Calculated properties

Crystal & Symmetry & Functional & Formation energy [eV atom⁻¹] \\
\hline
S2 Se4 Te4 V5 & P3m1, #156 & rev-vdW-DF2 & -0.60 \\
Ba1 Ni3 Si1 & P4/nmm, #129 & r2SCAN+rVV10 & -0.11 \\
Cd2 Pb2 S2 Se1 Te1 & Amm2, #38 & DFT (PBEsol) & -0.38 \\
Ag1 F3 K2 & P-3m1, #164 & HSE06 hybrid DFT & -2.22 \\